First-principles data

scandium zirconium phosphide Sc₅ZrP₆ [C2/m]; r2SCAN; real part of the dielectric function at 633 nm 10; absorptive part ε2 of the complex permittivity for 633 nm light 13
magnesium aluminum boride Mg₂Al₃B₁₀ [P6/mmm]; r2SCAN; real part of the dielectric function at 633 nm -1.6; absorptive part ε2 of the complex permittivity for 633 nm light 6.9
intermetallic Ca₃Zn₈In₃ [Immm]; r2SCAN; real part of the dielectric function at 633 nm -16; absorptive part ε2 of the complex permittivity for 633 nm light 24
intermetallic CaAg₂In [Fm3̄m]; r2SCAN; real part of the dielectric function at 633 nm -18; absorptive part ε2 of the complex permittivity for 633 nm light 13